Crystal  Space group  Theory  Result
Cr(BF4)F  C2  r2SCAN+rVV10  formation energy -2.92 eV/atom
Ag2ZrS3  C2/m  HSEsol  volume 19.4 Å³/atom